a mean-field microkinetic model on RPBE//rev-vdW-DF2 (worse than guessing on published processes) predicts that thermally activated ALD of Ir on the (211) face of iridium by dosing bis(ethene)(cyclopentadienyl)iridium and then H$_2$O (doses: 10 Pa for 2 s then 100 Pa for 10 s, with 5 s purges) (remark: this model missed its lab check; every site acts as a step edge in the model; the precursor already loosens a ligand as it lands; the model has no sink for the precursor's carbon, so any that stays limits growth; no growth of Ir, with solid C favoured; that may be false, as this functional puts deposition too far uphill; not yet steady) has a net per-cycle Ir growth at 100 °C of 0.041 atoms/nm² and a net per-cycle Ir growth at 200 °C of 0.043 atoms/nm².